First-principles data

crystal  symmetry  case  experiment  functional  remark  result
VW2CN2  C2  pressure: 5 GPa  -  PET-OMAD-S (machine-learned potential)  -  wavenumber of the lowest-lying optical phonon at the Brillouin zone centre (negative if imaginary) 223.0 cm^-1
Ge2SiN4  Imma  -1.5% equibiaxial strain in (001)  -  PET-OMAD-S (machine-learned potential)  -  isotropic average of the lattice thermal conductivity tensor at 300 K 63.73 W/mK; average lattice thermal conductivity of the isotopically pure crystal at 300 K 69.73 W/mK
LaTi2Ni  P4/mmm  in the unit cell of LaSc2Ni  -  optB86b-vdW  -  average DOS within approximately ±0.2 eV of the Fermi level 2.111 states/eV per atom; mean Fermi speed 1.683 10⁵ m/s
LiTaO2  P6_3/mmc  -  -  PET-OMat-S+D3(BJ) (machine-learned potential)  -  cell volume per atom 9.3 A^3/atom
CaTl2Cl4  C2/m  -  -  DFT (r2SCAN)  without LO-TO splitting  top zone-centre optical mode 238 cm^-1
GeTe3  P4/mmm  -  -  DFT (r2SCAN)  -  wavenumber of the lowest-lying optical phonon at the Brillouin zone centre (negative if imaginary) -109.2 cm^-1
chalcopyrite magnesium silicon phosphide  -  -  band gap 2.03 eV (chalcopyrite)  MS1  -  calculated band gap Eg 1.90 eV
HfSe3 (hafnium triselenide)  P2_1/m  -  -  r²SCAN+D3(BJ)  -  formation energy -1.18 eV/atom
K2NaLiSSe  Pmm2  +1% equibiaxial strain in (100)  -  DFT (PBEsol)  -  ε(0) 11.4
V4SnB2Se  P-6m2  -  -  hybrid DFT (HSE06)  -  calculated band gap Eg 0.00 eV
Ge8SSe3Te4  R-3m  -  -  DFT (PBEsol)  -  wavenumber of the lowest-lying optical phonon at the Brillouin zone centre (negative if imaginary) -110.3 cm^-1
W3Ge  P4/mmm  -  -  DFT (LDA)  -  average DOS within approximately ±0.2 eV of the Fermi level 0.831 states/eV per atom; mean Fermi speed 4.569 10⁵ m/s